DFT results

Q: What does MACE-MPA-0 (machine-learned potential) give for HgIn4As4S (R3m)?
A: The shear modulus (Hill average) is 19.03 GPa, the Young's modulus (Hill average) is 50.74 GPa, the elastic constant C11 is 81.11 GPa, the elastic constant C12 is 37.26 GPa, the elastic constant C13 is 32.54 GPa and the elastic constant C33 is 89.82 GPa.

Q: What does AM05 give for the indium gallium arsenide In2Ga3As5 (I-4m2) (fixed In2Ga3Sb5 cell)?
A: The calculated band gap is 0.0 eV.
Experiment gives Ga0.6In0.4As (alloy, F-43m) a band gap of 0.9 eV (polycrystal, direct, n-type, extrapolated to 0 K, optical absorption).

Task: estimate the HISS+SOC result for intermetallic BaNiSn3 (I4mm).
Answer: calculated band gap 0.0 eV

Q: What does SevenNet-l3i5 (machine-learned potential) give for IrNi5 (Cmmm) (-2.25% biaxial strain in the (010) plane, other dimensions held)?
A: The energy relative to the unstrained cell is 19.62 meV/atom and the mean in-plane stress, positive in tension is -12.96 GPa.